Computed values

We ran WC on La1 Mg2 Si2 in No. 123 and found that its electronic DOS in a window of about ±0.2 eV centered on the Fermi energy is 0.344 states/eV per atom.
We ran hybrid DFT (HSE06) on AlNi in C2/m and found that its calculated band gap is 0.00 eV. When AlNi (CsCl structure, Pm-3m) is measured, the band gap is 0 eV (metallic, no gap).
We ran DFT (r2SCAN) on Hf3 Mo1 N3 in No. 160 (pressure: 6 GPa) and found that its cell volume per atom is 12.4 Å³/atom.
When zirconium triselenide (ZrSe3) in No. 11 (+3% isotropic strain within the (001) plane) is calculated with r2SCAN-L, the photon energy at which the absorption coefficient reaches 10 μm⁻¹ is 1.782 eV, the R(589 nm) is 31.36 %, the real refractive index (589 nm) is 3.457, the extinction coefficient at 589 nm is 0.532, the real refractive index (193 nm) is 1.078 and the extinction coefficient at 193 nm is 1.900.
We ran DFT (r2SCAN) on Al7P6Sb in Cm (-0.75% uniaxial strain along [010]) and found that its harmonic mean of the directional hole effective masses is 0.351 m_0, its ΔE vs. the undeformed cell is 0.509 meV per atom and its tension-positive uniaxial stress is -0.996 GPa.
When Ag5 Au2 in No. 139 is calculated with hybrid DFT (HSE06), the cell volume per atom is 17.6 Å³/atom.
When Cu3 Zn4 in No. 139 (uniaxial strain ε = +3% along [110]) is calculated with DFT (r2SCAN), the length of lattice vector a is 3.031 Å, the c-axis lattice parameter is 19.63 Å, the calculated density is 8.327 g/cc, the nearest-neighbor distance averaged over all atoms is 2.511 Å, the d_min(Cu–first shell) is 2.497 Å and the longest Cu bond length in the first coordination shell is 3.031 Å.
We ran hybrid DFT (HSE06) on Bi1 P1 S1 Sr4 in No. 107 (pressure: 3 GPa) and found that its length of lattice vector a is 5.285 Å, its c-axis lattice parameter is 16.42 Å, its calculated density is 4.507 g/cc, its nearest-neighbor distance averaged over all atoms is 2.870 Å, its d_min(S–first shell) is 2.657 Å and its longest S bond length in the first coordination shell is 3.003 Å.
We ran SevenNet-l3i5 (machine-learned potential) on Fe6 Ti5 V1 in No. 71 and found that its formation energy is -0.44 eV/atom.
We ran DFT (PBEsol) on ordered Hf1.5Zr2.5Zn in No. 38 and found that its formation energy is -0.09 eV/atom.
We ran DFT-LDA on Bi3 Cs1 Rb1 in No. 69 and found that its electronic DOS in a window of about ±0.2 eV centered on the Fermi energy is 0.259 states/eV per atom.
When antimony selenide iodide (SbSeI) in No. 186 is calculated with MACE-MPA-0+D3(BJ) (machine-learned potential), the incompressibility is 23 GPa.
When Nb1 Pt1 S8 Sn2 in No. 10 is calculated with r2SCAN+D3(BJ), the length of lattice vector a is 5.742 Å, the b-axis length is 7.156 Å, the c-axis lattice parameter is 6.313 Å, the calculated density is 5.005 g/cc, the nearest-neighbor distance averaged over all atoms is 2.452 Å and the cell angle beta (conventional cell) is 90.25 deg.
We ran DFT (r2SCAN) on As2 In3 P1 in No. 44 and found that its longest P bond length in the first coordination shell is 2.577 Å.
When Co1 F6 Ga1 in No. 148 (pressure: 10 GPa) is calculated with DFT-LDA, the electronic DOS in a window of about ±0.2 eV centered on the Fermi energy is 0.870 states/eV per atom, the spin polarization near the Fermi level is -99.40 % and the maximum spin magnetic moment on a single atom is 3.021 μB.
We ran PET-MAD-S 1.6 (machine-learned potential) on Nb4 O5 in No. 137 (under biaxial strain of +2.4% in the (100) plane, other dimensions fixed) and found that its ΔE vs. the undeformed cell is 21.67 meV per atom and its average in-plane stress (tensile positive) is 11.67 GPa.
We ran hybrid DFT (HSE06) on Mg2Y2O5 in P63/mmc (on the lattice of Mg2Sc2O5) and found that its calculated band gap is 4.64 eV.
When Br1 I3 Na2 Sn1 in No. 107 is calculated with hybrid DFT (HSE06), the calculated density is 3.390 g/cc, the nearest-neighbor distance averaged over all atoms is 2.917 Å, the length of lattice vector a is 6.196 Å, the c-axis lattice parameter is 15.96 Å and the mean first-shell distance ⟨R⟩ for the Na site is 3.789 Å.
We ran TM on CdMgSe2 in Cmc21 and found that its electron effective mass m* is 0.14 m_0.
We ran DFT (PBEsol) on Cu2 Si2 Zn1 in No. 12 (remark: without LO-TO splitting) and found that its highest optical phonon frequency at Γ is 456 1/cm.
We ran rVV10 on As1 Cd1 I1 in No. 11 (-1.5% isotropic strain within the (001) plane) and found that its length of lattice vector a is 4.458 Å, its b-axis length is 4.096 Å, its c-axis lattice parameter is 11.49 Å, its calculated density is 5.070 g/cc, its nearest-neighbor distance averaged over all atoms is 2.688 Å and its d_min(Cd–first shell) is 2.686 Å.
When S6 Sr1 W2 in No. 12 is calculated with DFT (r2SCAN), the cell volume per atom is 23.9 Å³/atom.
We ran DFT (PBEsol) on wurtzite-stannite copper zinc silicon selenide (+1% isotropic strain within the (010) plane) and found that its calculated band gap is 0.43 eV. In experiments on unstrained Cu2ZnSiSe4 (orthorhombic, wurtzite-derived, Pmn21), the band gap is 2.2 eV.
When Ta3Ti3Ir2 in R32 is calculated with DFT-LDA, the electronic DOS in a window of about ±0.2 eV centered on the Fermi energy is 0.724 states/eV per atom.